Computed values

Task: estimate the r2SCAN result for a Ga atom (bonded to 5 O; 3.84 Å from the defect) at interstitial H (charge +1; as a hydroxyl; nearest metals Ga at 2.4 Å, Ga at 2.4 Å, Ga at 2.8 Å, Ga at 3.0 Å and Ga at 3.3 Å) in amorphous Ga2O3 (a-Ga2O3) (remark: such values missed their lab check; a learned potential made the glass).
Answer: C_Q(⁷¹Ga) -26.5 MHz and quadrupole asymmetry parameter η 0.24

Task: estimate the HSE06 on r2SCAN geometries result for a Ga atom (bonded to 4 O; to 5 O without the defect; 2.55 Å from the defect) at an O vacancy (charge +2; the missing O was bonded to 2 Ga and 1 Zn; nearest metals Zn at 1.7 Å, Ga at 2.2 Å, Ga at 2.6 Å, Ga at 3.1 Å and Zn at 3.1 Å) in amorphous Ga-Zn-O with Ga:Zn = 2:1 (remark: such values missed their lab check; a learned potential made the glass; includes a lasting rearrangement of the glass).
Answer: C_Q(⁷¹Ga) 22.2 MHz